When Ti6In2O in P-3m1, trigonal is calculated with DFT-LDA, the formation energy per atom is -0.91 eV per atom.

We ran N12 on ordered CdI1.5Cl1.5 in C2, monoclinic and found that its formation energy per atom is -0.66 eV per atom.

We ran revTPSS on Ca4MgSe5 in R-3m, rhombohedral (remark: doubtful: it includes the strain energy of another functional's geometry) and found that its formation energy per atom is -1.99 eV per atom.

When AuBS2 in I-42d is calculated with r²SCAN, the formation energy per atom is -0.15 eV per atom.

We ran SCAN+rVV10 on PtCu4 in I4/m (remark: doubtful: it includes the strain energy of another functional's geometry) and found that its formation energy per atom is -0.13 eV per atom.

We ran MACE-MPA-0 (machine-learned potential) on Na2HgSiSe4 in I-42m and found that its formation energy per atom is -0.66 eV per atom.

We ran r²SCAN on TbZnSn2 in P4/nmm and found that its formation energy per atom is -0.51 eV per atom.

We ran r2SCAN+rVV10 on CuInGe2O6 in R3, rhombohedral and found that its formation energy per atom is -1.51 eV per atom.

When Co4Ti3Fe in Im-3m is calculated with r²SCAN, the formation energy per atom is -0.34 eV per atom.

We ran HSE on ordered YCoSi0.5Ge0.5 in Imma, orthorhombic and found that its formation energy per atom is -0.62 eV per atom.

We ran r²SCAN on ordered Cd0.25Mg0.75O in Cmmm, orthorhombic and found that its formation energy per atom is -2.51 eV per atom.

We ran optB86b-vdW on Pb2SnSSe2 in P-3m1, trigonal and found that its formation energy per atom is -0.59 eV per atom.

When CdSc3N in Pm-3m is calculated with RPA@r2SCAN (remark: doubtful: it includes the strain energy of another functional's geometry), the formation energy per atom is -1.03 eV per atom.

When AgInSnTe4 in I-4, tetragonal is calculated with PET-OMat-S (machine-learned potential), the formation energy per atom is -0.24 eV per atom.

When ordered AgAuTe0.5Se0.5 in Cmm2, orthorhombic is calculated with MACE-MPA-0+D3(BJ) (machine-learned potential), the formation energy per atom is 0.02 eV per atom.

We ran PET-OMAD-S (machine-learned potential) on V5Zn in Cmmm, orthorhombic and found that its formation energy per atom is 0.02 eV per atom.